{"formula": "amorphous In-Ga-Zn oxide (In:Ga:Zn = 5:1:6)", "case": "O atom (bonded to 1 In, 1 Ga and 1 Zn at 1.85 to 2.12 Å), defect-free, quenched sample 5", "xc": "DFT-r2SCAN", "remark": "such values missed their lab check; a learned potential made the glass; the sign means little, as η is near 1", "C_Q(¹⁷O) [MHz]": 4.67, "EFG tensor asymmetry": 0.98}